Calculated properties

1. uncharged 180° domain wall in an SnS-type monolayer of Sn2SeTe (Sn and Se above, Sn and Te below), periodic array of walls, two per 6 cells, starting from a row with the metal above: r²SCAN+rVV10 (remark: not checked against measurements; the wall may be at a saddle, and functionals differ widely) wall line energy γDW (negative values indicate a preference for stripes) 40.28 meV/Å, max. polar off-centering between DWs divided by the monodomain value 0.92
2. uncharged 180° domain wall in a CuInP2S6-type monolayer of CuAlP2Se6, started between two rows of mobile ions, two walls per 2 cells: DFT-PBEsol (remark: not checked against measurements; the wall may be at a saddle, and functionals differ widely) wall line energy γDW (negative values indicate a preference for stripes) -12.55 meV/Å, max. polar off-centering between DWs divided by the monodomain value 1.16